DFT results

* Ca₄SbPO (I4mm): r2SCAN shifted to the HSE06 gap calculated E_onset − E_g 0.18 eV, E_onset (direct absorption, α = 10/μm) 2.76 eV, absorption coefficient at 589 nm from direct transitions 3.4 per μm, photovoltaic efficiency limit of a 0.5 μm film from direct optical transitions 19.2 %
* double perovskite RuLuSr₂O₆: r2SCAN shifted to the HSE06 gap calculated E_onset − E_g 0.54 eV, E_onset (direct absorption, α = 10/μm) 3.03 eV, absorption coefficient at 589 nm from direct transitions 0.00 per μm, photovoltaic efficiency limit of a 0.5 μm film from direct optical transitions 6.3 %
* NiK₂Sb₂ (Cmcm): r2SCAN+rVV10 shifted to the HSE06 gap calculated E_onset − E_g 0.47 eV, E_onset (direct absorption, α = 10/μm) 1.62 eV
* TiH₂Br₃ (P6₃/mmc): r2SCAN+U+rVV10 shifted to the HSE06 gap calculated E_onset − E_g 1.19 eV, E_onset (direct absorption, α = 10/μm) 3.76 eV, absorption coefficient at 589 nm from direct transitions 0.00 per μm, photovoltaic efficiency limit of a 0.5 μm film from direct optical transitions 4.2 %
* Zr₂LiNa₃Se₆ (C2/m): r2SCAN shifted to the HSE06 gap calculated E_onset − E_g 0.54 eV, E_onset (direct absorption, α = 10/μm) 2.59 eV, absorption coefficient at 589 nm from direct transitions 0.00 per μm, photovoltaic efficiency limit of a 0.5 μm film from direct optical transitions 9.9 %
* MnTl₃K₃O₈ (R-3m): r2SCAN shifted to the HSE06 gap calculated E_onset − E_g 0.71 eV, E_onset (direct absorption, α = 10/μm) 3.53 eV, absorption coefficient at 589 nm from direct transitions 0.00 per μm, photovoltaic efficiency limit of a 0.5 μm film from direct optical transitions 4.8 %
* BaCdPoO (P63mc): r2SCAN shifted to the HSE06 gap + spin-orbit coupling calculated E_onset − E_g 0.05 eV, E_onset (direct absorption, α = 10/μm) 2.88 eV, absorption coefficient at 589 nm from direct transitions 7.1 per μm, photovoltaic efficiency limit of a 0.5 μm film from direct optical transitions 27.2 %
* RuCsHBr₆ (P-1): r2SCAN+rVV10 shifted to the HSE06 gap calculated E_onset − E_g 0.28 eV, E_onset (direct absorption, α = 10/μm) 2.03 eV, absorption coefficient at 589 nm from direct transitions 30 per μm, photovoltaic efficiency limit of a 0.5 μm film from direct optical transitions 26.3 %